DFT results

When a Ga atom (bonded to 4 O; to 5 O without the defect; 1.77 Å from the defect) at an O vacancy (charge 0; the missing O was bonded to 1 In, 1 Ga and 2 Zn; nearest metals In at 1.5 Å, Ga at 1.8 Å, Zn at 2.2 Å, Zn at 2.7 Å and Ga at 3.5 Å) in amorphous InGaZnO4 (cooled at 3 K/ps) is calculated with LAK on r²SCAN geometries (remark: such values missed their lab check; a learned potential made the glass; includes a lasting rearrangement of the glass), the quadrupole interaction constant C_Q of the ⁷¹Ga nucleus is 10.9 MHz.

When a surface F atom (bonded to Al, and to Zr of the adsorbate; 0.3 Å above the adsorbate-free surface's top heavy atom) beside intact adsorbed ZrCl4 on F/a-Al2O3 at 7.2 F atoms nm⁻² (surface coverage 0.90 nm⁻²) is calculated with r²SCAN+rVV10 (remark: one small patch, and a learned potential made the glass; the surface is metastable, as it has a lower form; a bond of the surface opens), the interatomic distance between bonded F and Al atoms is 1.78 Å and the bond length between surface F and adsorbate Zr is 2.14 Å.

We ran harmonic transition-state theory on RPBE//rev-vdW-DF2 on the bond scission of adsorbed SiIOCH(CH3)2 that gives CH3CH(CH3)O* and SiI* on Si-terminated C54-type TiSi2(111) and found that its log10 of the forward rate coefficient in s⁻¹ at 200 °C is 0.9, its log10 of the forward rate coefficient in s⁻¹ at 300 °C is 2.8, its log10 of the forward rate coefficient in s⁻¹ at 400 °C is 4.1 and its log10 of the reverse reaction rate per site in s⁻¹ at unit coverages and 300 °C is 6.4.

When a tetragonal KNbO3(001) film (space group P4mm) between two short-circuited NiO2-terminated LaNiO3(001) electrodes (17 cation planes thick, ending in KO, cubic perovskite LaNiO3 strained to fit the film, abrupt single-domain model, planes counted from the interface that the polarization points away from) is calculated with r²SCAN+rVV10 (remark: not checked against measurements), the layer-averaged cation Bader charge (cation layer 7) is 0.83 e, the layer-averaged cation Bader charge (cation layer 8) is 2.86 e, the layer-averaged cation Bader charge (cation layer 9) is 0.83 e, the layer-averaged cation Bader charge (cation layer 10) is 2.86 e, the layer-averaged cation Bader charge (cation layer 11) is 0.83 e and the layer-averaged cation Bader charge (cation layer 12) is 2.86 e.

When the Sr–Re pair (neutral atoms, isolated) (lowest-energy state found, with respect to the isolated atoms) is calculated with scalar-relativistic ωB97M-V (remark: not checked against measurements; lacks spin-orbit coupling, which matters here), the pair potential V(r) at r = 1.8 Å is 6.621 eV, the pair potential V(r) at r = 2 Å is 2.854 eV, the pair potential V(r) at r = 2.2 Å is 1.458 eV, the pair potential V(r) at r = 2.4 Å is 0.970 eV and the pair potential V(r) at r = 2.6 Å is 0.616 eV.

When an isolated pair of neutral Na and Cr atoms (lowest electronic state found) is calculated with scalar-relativistic r²SCAN, the energy separation of the two lowest-lying electronic configurations found at an internuclear distance of 1.3 Å is 0.89 eV, the energy separation of the two lowest-lying electronic configurations found at an internuclear distance of 1.8 Å is 0.98 eV, the energy separation of the two lowest-lying electronic configurations found at an internuclear distance of 2 Å is 0.88 eV, the energy separation of the two lowest-lying electronic configurations found at an internuclear distance of 2.2 Å is 0.81 eV, the energy separation of the two lowest-lying electronic configurations found at an internuclear distance of 2.4 Å is 0.75 eV and the energy separation of the two lowest-lying electronic configurations found at an internuclear distance of 2.6 Å is 0.68 eV.

When a Si atom (in Cl2Si; bonded to 2 Cl, and to O of the surface) of the adsorbed product of the step O-Si(nPr)Cl2* + H → O-SiCl2* + C3H8 (earlier: Si(nPr)Cl3 binds at O-H and loses Cl as HCl) on silanol-terminated SiO2 (α-cristobalite, (101) face) with 4.9 single ≡Si–OH sites per nm² (surface coverage 0.61 nm⁻²) is calculated with PBEsol ΔSCF on r²SCAN+rVV10 geometries (remark: not checked against measurements; the product may have lower forms), the core-level Si 2p3/2 binding-energy shift (relative to Si bonded to C and 3 Cl in gaseous Si(nPr)Cl3) is -0.10 eV.

When solid C3H6Cl6Ge3 (SMILES [Cl][Ge]1([Cl])[CH2][Ge]([Cl])([Cl])[CH2][Ge]([Cl])([Cl])[CH2]1) (molecular crystal, sp. gr. P-1, Z(primitive) = 2, assumed isotypic with the Si analogue) is calculated with rev-vdW-DF2 (remark: this method missed its lab check on differences between like compounds; probably too high, as the crystal has no thermal expansion or disorder), the entropy change on sublimation at 298 K and 1 bar is 217 J/(mol K).

When Zr5Pt3 (P6_3/mcm, no. 193) (relaxed using the r2SCAN functional) is calculated with DFT-r2SCAN, the (ρ₀λ)_a, constant mean free path is 30.2 ×10⁻¹⁶ Ω m², the ρλ along the c axis at constant λ is 10.7 ×10⁻¹⁶ Ω m² and the ρ×λ figure of merit (constant mean free path, from the isotropic average of the conductivity tensor) is 18.8 ×10⁻¹⁶ Ω m².

When Ru migration by the vacancy mechanism in Ta (Im-3m) (on Ta's site, paired with a vacancy of Ta) is calculated with PBEsol on r²SCAN geometries (remark: not checked against measurements), the E_m (3D) is 1.90 eV, the peak energy of the highest impurity–vacancy exchange step, measured from the most strongly bound impurity–vacancy pair is 1.90 eV and the solute–vacancy binding energy (positive = attractive) is 0.27 eV.

We ran r²SCAN+rVV10 on the 4H polytype of LaYO3 (stress-free, space group Cc) (remark: not checked against measurements; the 4H hexagonal cell is probably only metastable; the 4H hexagonal cell is partly reconstructed; the 4H hexagonal cell's phonons weren't tested) and found that its shortest cell length is 5.903 Å, its length of the second-longest cell vector is 6.203 Å, its length of the longest cell axis is 10.228 Å, its V/Z is 82.35 Å^3 and its largest deviation of an atom from its ideal position is 1.74 Å.

We ran rev-vdW-DF2 on the Ni_Al defect 4.9 Å beneath the Al/Sc-terminated (111) surface of Al3Sc (remark: this method missed its lab check on pure metals) and found that its ΔE_subst with ferromagnetic Ni(s) as source and Al(s) as sink is 0.03 eV.

We ran scalar-relativistic r²SCAN on an isolated pair of neutral Zn and I atoms (lowest electronic state found, the interaction energy over the bare nuclei's repulsion) (remark: not checked against measurements) and found that its screening function φ(0.3 Å) is 0.126, its screening function φ(0.35 Å) is 0.0988, its screening function φ(0.4 Å) is 0.0795, its screening function φ(0.45 Å) is 0.0633, its screening function φ(0.5 Å) is 0.0502 and its screening function φ(0.6 Å) is 0.0332.

When the reaction Cl* + H* → HCl(g) (recombinative desorption) at the two atoms of one dimer (Ge-Cl and Ge-H) on otherwise clean Ge (001)-2×1 surface with −1.5% in-plane lattice strain (in-plane supercell area 2.48 nm²) is calculated with r²SCAN+rVV10, the ZPE correction to E_a is -0.07 eV and the difference in zero-point energy between the separated products and the reactant state (products minus reactant) is -0.06 eV.

We ran transition-state theory on rev-vdW-DF2//r²SCAN+rVV10 on the reaction Ru(tmm)(CO)3 → Ru(tmm)(CO)2* + CO* (Ru(tmm)(CO)3 = tricarbonyl(trimethylenemethane)ruthenium) at a full inhibitor layer of CF3COOH (bound by CF3COOH → C2O2F3* + ½ H2; 6.1 per nm²), less one molecule per cell, on Cu (111), bare (surface cell area 1.48 nm², p = 10 Pa) (remark: not checked against measurements; a surface atom is drawn up, over an unknown barrier; an unconfirmed saddle; the inhibitors move aside, over an unknown barrier; the product can fall back, so it assumes a further step that takes 1 s; with estimated vibrations) and found that its log10 of the net turnover frequency in s⁻¹ at 150 °C, neglecting competing reactions is -24.9, its log10 of the net turnover frequency in s⁻¹ at 250 °C, neglecting competing reactions is -22.6 and its log10 of the net turnover frequency in s⁻¹ at 350 °C, neglecting competing reactions is -21.1.

We ran transition-state theory on r²SCAN-D4//PBE0-D3(BJ) on the gas-phase reaction PdCp2 + H2O → PdCp(OH) + CpH (remark: not checked against measurements; the saddle lies below the separated products; a ground state's spin is unsure; the barrier from the reactants' complex may be much higher) and found that its log10 of the pseudo-first-order rate constant in s⁻¹ at 100 Pa of co-reactant and 200 °C is -7.2, its log10 of the pseudo-first-order rate constant in s⁻¹ at 100 Pa of co-reactant and 300 °C is -5.4 and its log10 of the pseudo-first-order rate constant in s⁻¹ at 100 Pa of co-reactant and 400 °C is -4.2.